Simulation summary

Si substituting for C in Ti4Sn2CP (P-3m1) (1 in 4) was studied in r2SCAN meta-GGA, where its substitution energy equals 1.94 eV.